We ran DFT-r2SCAN on AsIn<sub>5</sub>Sb<sub>4</sub> (space group I-4) and found that its Voigt–Reuss–Hill shear modulus is 22.97 GPa, its Young's modulus (Voigt–Reuss–Hill average) is 58.92 GPa, its elastic modulus C<sub>11</sub> is 70.95 GPa, its elastic modulus C<sub>12</sub> is 29.53 GPa, its elastic modulus C<sub>13</sub> is 34.84 GPa and its elastic modulus C<sub>33</sub> is 65.85 GPa. When CuGaSTe (space group R3m) is calculated with r²SCAN+D3(BJ), the volume is 21.1 Å^3/atom. We ran TM on Ba2ScSnO6 (space group Fm-3m) and found that its density of states within about 0.4 eV of the Fermi energy is 0.721 states/eV per atom. We ran PET-OMAD-S (machine-learned potential) on GeSi<sub>4</sub>Sn (space group Cm) and found that its bulk modulus B is 73 GPa. When Ge<sub>3</sub>Ru<sub>4</sub>V (space group I4/mmm) is calculated with DFT-PBEsol, the density of states within about 0.2 eV of the Fermi energy is 0.499 states/eV per atom and the maximum site-projected spin moment is 0.749 μB. When AlO<sub>3</sub>Sr (space group Pm-3m) (on the lattice of SrFeO3) is calculated with DFT (LDA), the density of states within about 0.2 eV of the Fermi energy is 0.772 states/eV per atom. When IrNbSi (space group Pnma) (on the lattice of ZrIrSi) is calculated with DFT-HSE06, the density of states within about 0.4 eV of the Fermi energy is 0.235 states/eV per atom. When LaSn<sub>2</sub>Ta<sub>2</sub> (space group I4/mmm) is calculated with DFT (LDA), the density of states within about 0.2 eV of the Fermi energy is 0.385 states/eV per atom.